Calculations on the (10-11) surface of In2S3 [R-3c] (11.0 Å film) with PW91 (remark: doubtful: it includes the strain energy of another functional's geometry) yield a surface energy σ of 0.3 J/m^2.
With PBEsol, we obtain for As$_{5}$Ga$_{2}$In$_{3}$ (100) [Imm2] (8.4 Å thick layer) a surface energy σ of 0.6 J/m^2.